Simulation summary

Q: What does DD-RSH-CAM give for magnesium at an interstitial site (Mg_{i}) in cubic In3AlAs4 (P-43m, no. 215) (ordered phase of the alloy)?
A: The nearest-neighbour distance dNN of Mg (neighbour: As), charge +2 is 2.59 Å.

Q: What does DD-RSH-CAM give for Mg on B's site in cubic BAs (F-43m)?
A: The nearest-neighbour distance dNN of Mg (neighbour: As), charge 0 is 2.32 Å, the Δr(Mg) from the lattice site, q = 0 is 0.05 Å, the nearest-neighbour distance dNN of Mg (neighbour: As), charge -1 is 2.30 Å and the Δr(Mg) from the lattice site, q = -1 is 0.01 Å.

Q: What does r2SCAN+rVV10 give for interstitial Mg in α-As2Te3 (C2/m) (remark: the guest may have taken a host atom's site)?
A: The nearest-neighbour distance dNN of Mg (neighbour: As), charge 0 is 2.56 Å.